{"compound": "Ga2O3 in the amorphous phase", "system": "12 non-hydroxyl O atoms (those within 4 Å of the defect) at interstitial H (charge -1; as a hydroxyl; nearest metals Ga at 2.5 Å, Ga at 2.5 Å, Ga at 2.6 Å, Ga at 2.7 Å and Ga at 2.7 Å)", "method": "DFT (r2SCAN)", "remark": "not checked against measurements; a learned potential made the glass; metals trap two of the electrons, and in HSE06 such forms are almost never as stable as charge +1; includes a lasting rearrangement of the glass; without the cell's charged background, about 0.2 eV higher per unit of positive charge", "mean initial-state O 1s core-level shift (CLS) in binding energy vs. the same atoms without the defect [eV]": 0.05}
{"compound": "Si(111):H (1 H per top Si)", "system": "etch step (*Si)3SiH + I(g) → (*Si)3Si• + HI(g) (I• taking H), computational cell spanning 1.15 nm² in the surface plane", "method": "r2SCAN+rVV10", "remark": "without the halogen atom's spin-orbit coupling", "ZPE correction to the reactant adsorption energy [eV]": -0.06, "ZPE correction to the reaction energy (separated reactants → separated products) [eV]": -0.07}
{"compound": "an extra Al atom in amorphous ZnSnO3", "system": "Fermi level at mid-gap", "method": "DFT (r2SCAN)", "remark": "not checked against measurements; a learned potential made the glass", "q of the most stable charge state [e]": 3}
{"compound": "β-Si3N4(0001) (6.0 NH2/nm², 6.0 NH/nm²)", "system": "surface N atom (bonded to 2 H and 2 Si; donating 2 H bonds to N; 1.4 Å below the adsorbate-free surface's top heavy atom) beside the adsorbed product of the step N-MoF5* + N2H4 → N-MoF4(NHNH2)* + HF (earlier: MoF6 binds at N-H and loses F as HF), adsorbate coverage of 0.67 per nm²", "method": "HSE06 ΔSCF on r2SCAN+rVV10 geometries", "remark": "its lab check passed, but had no case like this; the product may have lower forms", "N 1s core ionization energy (relative to the vacuum level of the surface with no adsorbate, calibrated using one experimental peak) [eV]": 403.18, "EB(N 1s) − EB(substrate N 1s) [eV]": 2.75}
{"compound": "bare W(110)", "system": "reaction [C2H3O2]* + MoCl5 → Cl* + [C2H3O2]MoCl4* at a full inhibitor layer of acetic acid (bound by AcOH → C2H3O2* + ½ H2; 7.4 per nm²), 1.48 nm² cell, gas at 10 Pa", "method": "transition-state theory on r2SCAN+rVV10", "remark": "not checked against measurements; each molecule is taken to wait as the bound ion; the adsorbed precursor is ionized, so this holds only at about one per cell; the product can fall back, so it assumes a further step that takes 1 s; with estimated vibrations", "log10 of the site-normalized net reaction rate in s⁻¹ at 250 °C, with competing channels neglected": -16.3, "log10 of the site-normalized net reaction rate in s⁻¹ at 400 °C, with competing channels neglected": -10.5, "log10 of the site-normalized net reaction rate in s⁻¹ at 550 °C, with competing channels neglected": -10.0}
{"compound": "Ti(0001) with adsorbed CHF3 and no other surface species or termination layer", "system": "molecular adsorption, coverage 0.84 nm⁻²", "method": "r2SCAN+rVV10", "remark": "the slab's magnetism is unchecked; the slab's magnetism is probably much exaggerated", "surface deformation energy [eV]": 0.03, "E_def(adsorbate) [eV]": 0.02, "adsorbate-slab interaction energy, excluding deformation energies [eV]": -0.25, "nonlocal dispersion contribution to the adsorption energy [eV]": -0.15, "zero-point vibrational energy difference upon adsorption [eV]": 0.01, "ω_max of the adsorbate (harmonic) [cm-1]": 3082}
{"compound": "wurtzite-structure Al0.67Sc0.33N with 16.7% of its cation sites occupied by B", "system": "biaxially strained (-3%) (0001) film, single Al24Sc16B8N48 SQS, coherent polarization reversal through the layered hexagonal phase", "method": "r2SCAN+rVV10", "remark": "not checked against measurements", "ferroelectric switching barrier [meV per formula unit]": 291.3, "energy of the switched state relative to the initial state, with the dopant sites unchanged [meV per formula unit]": 15.4}
{"compound": "V_S–V_S vacancy pair (adjacent sites, same plane) in free-standing puckered ML SnS", "method": "rev-vdW-DF2", "remark": "the same atoms are lower as another defect; not checked against measurements", "E_f (q = 0) vs. α-S [eV]": 4.01, "ΔEf, neutral charge state, Sn-rich conditions [eV]": 2.34, "ΔEf, neutral charge state, S-rich conditions [eV]": 4.01}
{"compound": "ordered Ge0.25Si0.75", "space_group": "P-4m2", "system": "Ga at the Ge position, chemically ordered alloy", "method": "DD-RSH-CAM", "remark": "this method missed its lab check", "max. stable charge state q [e]": 0.00, "lowest stable net charge [e]": -1}
{"compound": "a-InGaZnO (In:Ga:Zn = 10:1:1) with one O atom replaced by F", "system": "O site initially coordinated by four In (2.09, 2.15, 2.26, 2.42 Å), Fermi level at the CBM, chemical potentials from ½F2 and ½O2", "method": "HSE06 (relaxed in HSE06)", "remark": "a learned potential made the glass; not checked against measurements; one site in one model", "energy required to form the defect in charge state +1 [eV]": -1.38}
{"compound": "gadolinium-doped HfO2 in the polar Pca2_1 phase, Gd on 12.5% of cation sites with compensating V_O on 3.12% of O sites", "system": "film orientation (111), biaxial strain +2%, alloy model: one Hf28Gd4O62 SQS, domain state: single, tensor axes: 1 = long axis, 3 = P direction from the fluorite reference", "method": "DFT (LDA)", "remark": "not checked against measurements; the polar phase is strongly distorted; functionals disagree widely", "effective piezoelectric coefficient d33,f of a clamped film along the film normal [pm/V]": 5.26}
{"compound": "alpha-Al2O3", "space_group": "R-3c", "system": "C on Al's site next to interstitial H, charge +1, spin 1/2, about C1 symmetry, nucleus: Al with 6 O at 1.76 to 2.17 Å, 3.14 Å from the atom with the most spin", "method": "r2SCAN on HSE06 geometries", "remark": "this charge is never the stable one; the isotropic part lacks core polarization", "isotropic component of the aluminum-27 hyperfine interaction [MHz]": 14.7, "²⁷Al anisotropic hyperfine constant b (A∥ = a + 2b) [MHz]": 1.44}
{"compound": "aqueous conversion of [Zr(C2H4NO2)2(OH)2(H2O)] (capped octahedral, singlet, ligand bound by 2 amine N and 2 carboxyl O) to [Zr(C2H4NO2)(C2H5NO2)(OH)3(H2O)] (octahedral, singlet, ligand bound by 2 carboxyl O, protonated at amine N)", "system": "balanced by liquid water; ligand, in any protonation state: glycinate", "method": "r2SCAN-D4/SMD//B3LYP-D4 with no outer waters", "remark": "not checked against measurements", "standard free energy change ΔG° at 25 °C [kJ/mol]": -1.7}
{"compound": "the reaction H2* → 2 H* on Al-terminated RuAl(100) precovered with 14.9 F per nm²", "system": "1.07 nm² cell", "method": "harmonic transition-state theory on RPBE//rev-vdW-DF2", "remark": "the surface itself rearranges", "log10 k_fwd (s⁻¹) at 200 °C": -10.8, "log10 k_fwd (s⁻¹) at 300 °C": -7.2, "log10 k_fwd (s⁻¹) at 400 °C": -4.7, "log10 of the reverse reaction rate per site in s⁻¹ at unit coverages and 300 °C": -7.6, "log10 of the reactive sticking probability at 300 °C, assuming no blocking by the layer": -19.7}
{"compound": "o-HfO2", "space_group": "Pca21", "system": "defect pair of Mg at the Hf position and Si at the Hf position, most stable geometry for each charge state", "method": "hybrid DFT (HSE06)", "remark": "the supercell may bias an open shell's anisotropy; its two charges lie on unlike sites or axes; not checked against measurements", "(-2/-3) charge transition level above the VBM at -1.5% hydrostatic volume change [eV]": 5.345, "(-2/-3) charge transition level above the VBM at +1.5% hydrostatic volume change [eV]": 4.997, "(-2/-3) charge transition level above the VBM at -2% biaxial strain in the (001) plane [eV]": 5.665, "defect level E(-2/-3) − Ev, uniaxially stressed along [100] to -1% strain [eV]": 5.186, "defect level E(-2/-3) − Ev, uniaxially stressed along [100] to +1% strain [eV]": 5.148}
{"compound": "free pair of neutral phosphorus and tellurium atoms", "system": "lowest electronic state found, interaction energy divided by the bare nuclear Coulomb repulsion", "method": "scalar-relativistic r2SCAN", "remark": "not checked against measurements", "screening function at r = 0.6 Å": 0.0458, "screening function at r = 0.7 Å": 0.0323, "screening function at r = 0.8 Å": 0.0226, "screening function at r = 0.9 Å": 0.0162, "screening function at r = 1 Å": 0.0119, "screening function at r = 1.1 Å": 0.00888}